DFT results

Compound & Space group & System & Theory & Remark & Result \\
\hline
ScBi2SbTe6 & Pm & - & HSE06+D3 & - & calculated smallest valence-to-conduction band gap at the same k-point 1.177 eV \\
Cs$_3$RbCd$_2$Pb$_2$ & Pm, No. 6 & substitutional Sn impurity at the Pb site (SnPb) (site 2 of 2), 1-in-8 replacement & PET-OMat-S (machine-learned potential) & - & ΔE$_{sub}$ -0.16 eV \\
ScInN$_2$ & Pmma, No. 51 & substitutional As impurity at the N site (AsN) (next to 5 In and 1 Sc), 1-in-16 replacement & r2SCAN+rVV10 & - & ΔE$_{sub}$ 3.44 eV \\
Ca$_6$TaO$_8$ & Fm$\bar{3}$m, No. 225 & - & MACE-MPA-0 (machine-learned potential) & - & bulk elastic modulus 84 GPa \\
FrPtF$_6$ & R$\bar{3}$m, No. 166 & substitutional Co impurity at the Pt site (CoPt), 1-in-4 replacement & DFT-HSE06 & - & total magnetic moment per cell 5 μB; largest local spin magnetic moment μ$_{spin}$ 1.686 μB \\
SrCaMg$_2$Co$_2$Ga$_4$ & P4/mmm, No. 123 & - & DFT-r2SCAN & - & net spin moment 0.22 μ_B/atom \\
Cu$_3$SbS$_4$ & Pmn2$_1$, No. 31 & - & DFT (LDA) & - & electronic density of states near the Fermi level (within about 0.4 eV) 0.274 states/eV per atom \\
Sr$_4$RuGaO$_8$ & Cmmm, No. 65 & substitutional Na impurity at the Sr site (NaSr) (site 2 of 2), Na doping level: 12.5% & DFT-r2SCAN & not the ground state & a-axis lattice constant 5.509 angstrom; cell parameter along the b axis 12.41 angstrom; unit-cell parameter c 5.510 angstrom; average nearest-neighbor distance at the 9-coordinate dopant site 2.713 angstrom; relative change in mean atomic volume -1.102 % \\
Co5PdNi6 & Cmmm & (010) surface, 15.7 Å film & DFT-r2SCAN & - & net spin moment 1.20 μ_B/atom \\
Ag$_4$Cu & Cmcm, No. 63 & (100) surface plane, slab thickness = 4.0 Å & DFT-PBEsol & - & specific surface energy 1.21 J m-2 \\
ZrTiGe$_4$O$_{12}$ & C2, No. 5 & neutral Ti self-interstitial (Ti$_\text{i}$), 36-atom simulation cell & DFT-HSE06 & - & maximum host-atom displacement 3.375 angstrom \\
Ba$_2$Pt$_6$AlP & R$\bar{3}$m, No. 166 & (11$\bar{2}$0) surface plane, slab thickness = 6.5 Å & DFT-r2SCAN & - & calculated band gap E$_g$ 0.00 eV \\